Formula & Space group & Method & Unscreened plasma frequency [eV] & rms electron group velocity at E$_F$ [×10⁵ m/s] & ρλ [×10⁻¹⁶ Ω m²] & Minimum unscreened plasma frequency [eV] & ħω_p (max) [eV] & ρλ along the most favorable axis [×10⁻¹⁶ Ω m²] \\
\hline
Sc$_2$Pd$_2$In & Immm, No. 71 & r2SCAN meta-GGA & 3.99 & 4.48 & 14.9 & 2.19 & 4.68 & 10.8 \\
Ni$_4$Cu$_3$In & Pmma, No. 51 & r2SCAN meta-GGA & 3.96 & 3.53 & 12.7 & 3.62 & 4.23 & 11.6 \\
Y$_6$PdAu$_5$ & Cmmm, No. 65 & r2SCAN meta-GGA & 4.92 & 6.23 & 13.4 & 4.69 & 5.20 & 12.3 \\
Y$_6$CN$_2$S$_2$ & C2/m, No. 12 & r2SCAN meta-GGA & 3.09 & 4.83 & 26.0 & 2.56 & 3.36 & 22.6 \\
BaSr$_2$Ge$_4$ & Immm, No. 71 & r2SCAN meta-GGA & 3.36 & 5.49 & 25.8 & 1.98 & 5.00 & 12.6 \\
Sr$_6$Au$_3$Zn & P2$_1$/m, No. 11 & r2SCAN meta-GGA & 1.85 & 2.67 & 42.7 & 1.54 & 2.25 & 30.9 \\
LaSc$_2$Pt$_2$ & I4/mmm, No. 139 & r2SCAN meta-GGA & 3.43 & 2.85 & 13.5 & 3.19 & 3.54 & 12.7 \\
YMgSi & Pnma, No. 62 & r2SCAN meta-GGA & 2.90 & 3.68 & 23.3 & 2.43 & 3.15 & 21.1 \\